Calculated properties

Calculations on CuGaO2 (space group R3m) (+3% biaxial strain in the (0001) plane, other dimensions held) with GGA-PBEsol yield an average DOS within approximately ±0.2 eV of the Fermi level of 0.369 states/eV per atom, an average v<sub>F</sub> of 1.878 10⁵ m/s, a strain energy per atom of 20.24 meV per atom and an average in-plane stress (tensile positive) of 9.029 GPa.

Calculations on a 2D form of ordered Bi<sub>2</sub>S<sub>1.5</sub>Se<sub>1.5</sub> with GGA-PBE yield an ionisation energy of 6.14 eV.

With PBE+U+D3(BJ), we obtain for tetragonal CuZnO<sub>2</sub> (space group P4/mmm, no. 123) an average DOS within approximately ±0.2 eV of the Fermi level of 0.369 states/eV per atom and an average v<sub>F</sub> of 4.651 10⁵ m/s.

Calculations on monoclinic NbWAsP<sub>3</sub> (space group Cm, no. 8) ((001) plane strained biaxially by +1.2%) with GGA-PBE yield an average DOS within approximately ±0.2 eV of the Fermi level of 0.435 states/eV per atom.

Calculations on orthorhombic ordered Mg<sub>0.4</sub>Hg<sub>0.6</sub>Te (space group Imm2, no. 44) (strained +2.25% in shear between [100] and [010]) with PET-OMat-S+D3(BJ) (machine-learned potential) yield a strain energy per atom of 0.373 meV per atom and a σ<sub>shear</sub> of 0.152 GPa.

Experiment gives unstrained BiFeO3 (R3c) a density of 8.38 g/cm³ (bulk). Calculations on T-phase bismuth iron oxide ((001) plane strained biaxially by +2%) with rev-vdW-DF2 yield a lattice parameter a of 3.789 Å, a unit-cell edge length c of 4.617 Å, a density of 7.838 g cm⁻³, an average nearest-neighbor distance ⟨d<sub>NN</sub>⟩ of 2.002 Å, a shortest Fe–X distance (X in the first shell) of 1.847 Å and a longest Fe bond length in the first coordination shell of 1.988 Å.

With DFT-LDA, we obtain for Sr2TiSnO6 (space group Fm-3m) an atomic volume of 12.2 Å³/atom.

Calculations on rhombohedral B<sub>2</sub>NP (space group R3m, no. 160) with GGA-PBE yield an electron effective mass m* of 0.41 m₀.

With MACE-MPA-0 (machine-learned potential), we obtain for stannite-type copper cadmium tin selenide a formation enthalpy of -0.38 eV atom⁻¹.

With DFT-LDA, we obtain for trigonal LiCaGaAs<sub>2</sub> (space group P3m1, no. 156) a calculated energy band gap of 0.00 eV.

With GGA-PBEsol, we obtain for tetragonal Zr<sub>4</sub>CoAg (space group I422, no. 97) an average DOS within approximately ±0.2 eV of the Fermi level of 1.241 states/eV per atom.

With DFT-LDA, we obtain for RuWO5 (space group Amm2) (+1.5% biaxial strain in the (100) plane) a total DOS at the Fermi energy of 0.232 states/eV per atom.